Computed values

| formula | space group | case | functional | remark | equilibrium activation energy of diffusion by Hf vacancies, from its most stable site (Hf-rich) [eV] | equilibrium activation energy of diffusion by Hf vacancies, from its most stable site (B-rich) [eV] |
|---|---|---|---|---|---|---|
| HfB₂ (hafnium diboride) | P6/mmm | Zr impurity, chemical potentials bounded by the elemental phases or spontaneous vacancy formation, competing compounds not considered | r²SCAN | this method missed its lab check; may not be converged with the cell's size; this route is in doubt | 11.28 | 8.07 |